We ran r2SCAN+rVV10 on the ligand transfer F* + SiCl4 → Cl* + SiFCl3, which hands Cl to a top Zr atom (originally bonded to 6 F) on β-ZrF$_4$ ($\bar{1}$11) surface (surface area of 1.80 nm² per cell) and found that its length of the new Cl-Zr bond in the product is 2.33 Å. We ran r2SCAN+rVV10 on the ligand transfer F* + BCl3 → Cl* + BFCl2, which hands Cl to a top Zr atom (originally bonded to 5 F and 3 O) on fluorinated monoclinic ZrO2(-111), with 18.0 F per nm² (1.33 nm² cell) (remark: the starting site has a lower form; the surface is metastable, as it has a lower form) and found that its length of the new Cl-Zr bond in the product is 2.36 Å.